Relaxed structures from a DFT study of these cases:
- bulk wurtzite Al0.67Sc0.33N; ordered alloy with zigzag chains of the rarer cation, stress-free
- bulk fcc Pt; stress-free
- a shorted capacitor of wurtzite Al0.67Sc0.33N (0001) between Pt(111) electrodes; 8 cation planes thick, ordered alloy with zigzag chains of the rarer cation, fcc Pt strained to fit the film, abrupt single-domain model

They can include metastable forms, forms that only their symmetry keeps from distorting, and reference structures, such as a clean host or a free molecule. Many lattices were held, and may come from another functional. Learned potentials proposed many of the starting structures, and made any amorphous part.

A periodic stack of film and electrode (32 Al, 47 N, 40 Pt and 16 Sc atoms), relaxed in r2SCAN+rVV10 with its third lattice vector free:
135
Lattice="5.6364 0 0 0 9.8101 0 1.6971 -0.3432 31.4911" pbc="T T T"
Al 2.902 1.749 0.01
Al 0.081 3.312 0.015
Al 0.082 6.656 0.008
Al 2.9 8.219 0.01
N 2.98 1.861 1.897
N 0.162 3.201 1.902
N 0.161 6.77 1.896
N 2.98 8.108 1.897
N 5.566 0.077 2.014
N 2.748 4.986 2.023
Sc 2.003 0.079 2.354
Sc 4.825 4.987 2.353
Al 4.765 1.743 2.456
Al 1.949 3.316 2.456
Al 1.945 6.655 2.456
Al 4.765 8.223 2.459
N 4.695 1.842 4.346
N 1.88 3.211 4.345
N 1.872 6.762 4.347
N 4.692 8.119 4.352
N 2.093 0.078 4.545
N 4.916 4.987 4.551
Sc 2.829 4.989 4.843
Sc 5.653 0.075 4.865
Al 2.912 1.756 4.918
Al 5.732 3.298 4.908
Al 5.73 6.671 4.929
Al 2.909 8.21 4.924
N 2.99 1.855 6.805
N 5.811 3.192 6.79
N 5.809 6.772 6.824
N 2.987 8.11 6.814
N 2.751 4.99 7.03
N 5.581 0.07 7.068
Sc 2.044 0.078 7.323
Sc 4.853 4.974 7.276
Al 4.766 1.77 7.393
Al 1.944 3.297 7.385
Al 1.948 6.676 7.418
Al 4.752 8.194 7.422
N 4.685 1.879 9.265
N 1.864 3.194 9.259
N 1.872 6.783 9.313
N 4.657 8.087 9.314
N 4.93 4.971 9.449
N 2.117 0.081 9.555
Sc 5.626 0.084 9.717
Sc 2.839 4.971 9.734
Al 2.926 1.792 9.871
Al 5.737 3.3 9.872
Al 5.719 6.644 9.86
Al 2.904 8.204 9.946
N 3.007 1.918 11.741
N 5.818 3.185 11.749
N 5.786 6.738 11.729
N 5.537 0.083 11.87
N 2.744 4.976 11.904
N 2.969 8.117 11.914
Sc 1.974 0.184 12.129
Sc 4.827 4.954 12.252
Al 1.897 6.59 12.318
Al 4.838 8.209 12.323
Al 4.766 1.757 12.36
Al 1.944 3.318 12.372
N 4.712 1.832 14.236
N 1.841 6.754 14.21
N 4.722 8.087 14.225
Al 2.898 8.24 14.164
N 2.124 0.088 14.3
N 1.881 3.192 14.251
N 4.928 4.968 14.379
Sc 5.688 0.063 14.793
Al 2.932 1.736 14.845
Sc 2.845 4.992 14.752
Al 5.724 3.298 14.866
Al 5.719 6.624 14.891
N 3.007 1.852 16.729
N 5.779 3.193 16.744
N 2.705 4.962 16.82
N 5.792 6.681 16.762
N 5.623 0.082 16.875
Al 1.935 3.31 17.325
Al 4.775 1.749 17.48
Sc 4.714 4.911 17.468
Sc 1.973 0.329 17.64
Al 5.445 8.235 17.72
Al 1.694 6.195 17.785
Pt 1.693 7.985 19.541
Pt 5.939 0.665 19.831
Pt 1.746 3.03 19.775
Pt 4.528 3.053 19.779
Pt 5.973 5.444 19.834
Pt 4.456 7.956 19.849
Pt 3.175 0.635 19.913
Pt 3.149 5.497 19.88
Pt 5.955 2.21 22.126
Pt 1.723 4.649 22.134
Pt 4.548 4.669 22.134
Pt 3.094 7.124 22.107
Pt 5.951 7.127 22.076
Pt 1.72 9.549 22.078
Pt 4.556 9.562 22.142
Pt 3.139 2.233 22.159
Pt 3.127 8.733 24.346
Pt 5.954 8.725 24.343
Pt 1.716 1.381 24.378
Pt 4.539 1.371 24.37
Pt 3.121 3.828 24.38
Pt 5.945 3.83 24.361
Pt 1.702 6.283 24.352
Pt 4.526 6.3 24.372
Pt 5.894 0.535 26.562
Pt 3.156 0.609 26.585
Pt 1.72 3.024 26.65
Pt 4.583 2.965 26.573
Pt 3.069 5.446 26.563
Pt 5.971 5.516 26.585
Pt 1.769 7.872 26.56
Pt 4.548 7.928 26.634
Pt 1.719 -0.267 28.598
Pt 4.533 4.647 28.601
Pt 6.052 2.054 28.914
Pt 3.229 2.323 28.922
Pt 3.226 6.968 28.911
Pt 6.042 7.226 28.914
Pt 4.375 -0.279 28.998
Pt 7.189 4.619 29.005
N 6.342 1.583 30.936
N 3.523 2.794 30.938
N 3.521 6.491 30.93
N 6.34 7.697 30.93
N 3.871 -0.263 31.138
N 6.689 4.641 31.146
Sc 1.722 -0.265 31.246
Sc 4.541 4.643 31.247
